compound & system & functional & remark & result \\
\hline
low quartz (SiO2) & tin-aluminum pair (Sn_Si–Al_Si), μ_tot(q = +1) = 2 μB, μ_tot(q = 0) = 1 μB, q = 0 in a metastable atomic configuration & HISS & such values missed their lab check & E_em^vert (e⁻ capture, initial q = +1) 6.47 eV; vertical photoionisation energy for hole release from charge state +1 2.50 eV \\
P42/nmc tetragonal HfO2 containing 3.12% yttrium and 3.12% phosphorus on the metal sites & σ = 0, single SQS configuration, Hf30YPO64 & HSE06 on r2SCAN+rVV10 geometries & the same calculation in r2SCAN+rVV10 missed its lab check & total energy difference with respect to the polar Pca2_1 polymorph -12.7 meV per formula unit \\
isolated slab with 6 metal-atom layers built from bulk P21/c ZrO2 in the (-111) orientation & bare 2×1 supercell of 89 Å² with 1 Si substituting for Zr, dopants in the surface cation layer & r2SCAN+rVV10 & this method missed its lab check & E_seg (vs. middle of the slab, negative = favorable) -1.342 eV per Si \\
polar orthorhombic (Pca21) Hf0.5Zr0.5O2 with Pr on 12.5% of the cation sites and compensating vacancies on 3.12% of the O sites & stress-free, one quasi-random Hf14Zr14Pr4O62 cell, single domain, axis 1 the long one and 3 along the polarization as counted from fluorite & r²SCAN & not checked against measurements & elastic stiffness C11 297 GPa; elastic stiffness C22 354 GPa; elastic stiffness C33 358 GPa; elastic stiffness C23 127 GPa; elastic stiffness C13 104 GPa; elastic stiffness C12 130 GPa \\
adsorbate-free W (110) facet & N atom (bonded to 2 C and Sn; one of 2 alike) of intact adsorbed Sn(NMe2)4, coverage = 0.88/nm2 & r2SCAN ΔSCF on r2SCAN+rVV10 geometries & not checked against measurements; at best metastable, as a reacted form is lower & vacuum-referenced N 1s binding-energy shift (using the adsorbate-free surface work function) relative to N bonded to 2 C and Sn in gaseous Sn(NMe2)4 -0.91 eV; N 1s initial-state CLS (vs. N bonded to 2 C and Sn in gas-phase TDMASn, adsorbate-free surface work function added) 0.83 eV; final-state (screening) part of the N 1s shift (relative to N bonded to 2 C and Sn in gaseous Sn(NMe2)4, after adding the adsorbate-free surface's work function) -1.74 eV \\
reaction Ru(C2H5)Cp(CO)2* → Ru(cyclo[CCHCHCHCH])(C2H5)(CO)2* + H* on Ru(10-15) precovered with 8.9 O per nm² & lateral cell area: 1.69 nm² & r2SCAN+rVV10//rev-vdW-DF2 & the same calculation in rev-vdW-DF2 missed its lab check on clean surfaces' barriers; the layer has a lower arrangement that the search missed; the layer rearranges into a higher form than its reference, and a lower one may exist; the search may have missed a lower arrangement of the layer & saddle-point energy with respect to the gaseous reactant -1.42 eV \\
adsorbate-free Ta (110) facet & C atom (in CO; bonded to O, and to 4 Ta of the surface) of the adsorbed product of the step Mo(CO)6 → Mo(CO)5* + CO*, coverage = 0.81/nm2 & r2SCAN ΔSCF on r2SCAN+rVV10 geometries & its lab check passed, but had no case like this; the product may have lower forms & C 1s BE (vs. E_F, one-point calibration to experiment) 284.06 eV \\
a-In-Zn-O (cation ratio In:Zn = 1:1) & In atom (bonded to 6 O; 3.69 Å from the defect) at interstitial H (charge -1; as a hydroxyl; nearest metals In at 2.6 Å, In at 2.7 Å, In at 3.2 Å, In at 3.2 Å and In at 3.4 Å) & HSE06 on r2SCAN geometries & such values missed their lab check, which had only other elements; a learned potential made the glass; it may ionize in a larger cell; metals trap two of the electrons, and in HSE06 such forms are almost never as stable as charge +1 & quadrupole coupling constant C_Q of ¹¹⁵In -213 MHz \\
WO2Cl2* → WO2Cl* + Cl* on H-precovered, Si-terminated tetragonal WSi2(112) (7.2 H/nm²) & lateral cell area: 1.24 nm² & rev-vdW-DF2 & this method missed its lab check on clean surfaces' barriers; the saddle has no imaginary mode on a rigid slab; the layer rearranges into a higher form than its reference, and a lower one may exist & saddle-point energy with respect to the gaseous reactant -1.93 eV; ΔE_a,app (covered − clean), with gas-phase reference states 0.25 eV \\
GaN & lithium-germanium pair (Li_Ga–Ge_Ga), charge 0, spin 1/2, about Cs symmetry, nucleus: Ga with 4 N at 1.93 to 1.96 Å, 1.94 Å from the atom with the most spin, mean of 2 alike & HSE06 & - & ⁶⁹Ga quadrupolar coupling constant C_Q 15.6 MHz; asymmetry of the EFG tensor 0.31; Voronoi spin population of the atom -0.006 electrons; local s-channel spin population (PAW-sphere projection) -0.005 electrons; p-projected spin magnetization within the atom's PAW sphere -0.011 electrons; atomic d spin population ρ_d (PAW sphere) 0.008 electrons \\
4H-SiC & gold replacing silicon (Au_Si), 4H polytype, charge -1, spin 1, on the hexagonal site of Si, about Cs symmetry, nucleus: Si with 4 C at 1.83 to 1.89 Å, 3.16 Å from the atom with the most spin, mean of 2 alike & PBEsol on HSE06 geometries & the ground state is unsure; the isotropic part lacks core polarization & ²⁹Si Fermi contact term 6.35 MHz; ²⁹Si dipolar hyperfine coupling T (A∥ = a_iso + 2T) 0.14 MHz \\
structurally distorted (100)-oriented cubic TaN with a bare surface & Cl atom (bonded to Ta of the surface) of adsorbed atomic Cl, coverage = 0.65/nm2 & r2SCAN ΔSCF on r2SCAN+rVV10 geometries & not checked against measurements; the thin slab distorts; the surface is metastable, as it has a lower form; the slab is probably too thin, so it may be 0.4 eV off & Cl 2p3/2 binding energy shift relative to Cl bonded to H in gas-phase HCl (work function of the adsorbate-free surface added) -5.62 eV; Cl 2p3/2 BE shift, initial-state part (adsorbate-free surface WF added, reference: Cl bonded to H in gas-phase HCl) -2.00 eV; Cl 2p3/2 BE shift due to final-state effects, referenced to Cl bound to H in HCl vapor (WF of the adsorbate-free surface added to the BE) -3.62 eV \\